DFT results

Calculations on the ligand transfer F* + HI → I* + HF, which hands I to a top La atom (originally bonded to 9 F) on LaF3 (0001) (1.33 nm² cell) with ωB97M-V//r²SCAN+rVV10 (remark: not checked against measurements) yield a ΔE_min of the bound states found relative to the separated reactants of -0.84 eV.